First-principles data

| Compound | Case | Method | new Mo-O bond length in the product [Å] |
|---|---|---|---|
| α-cristobalite SiO2(101) surface with a single-silanol density of 4.9 nm⁻² | reaction O-MoCl4* + HCOOH → O-MoCl3(O2CH)* + HCl (co-reactant's ligand exchange; following O-H* + MoCl5 → O-MoCl4* + HCl; the grafted Mo is bonded to one O of the surface), 1.63 nm² simulation cell | r2SCAN+rVV10 | 2.09 |